Simulation summary

formula; space group; method; remark; directional harmonic mean hole mass ⟨1/mh*⟩⁻¹ [m_e]
Tl2PbCl6; P-3m1; mBEEF; doubtful; 2.239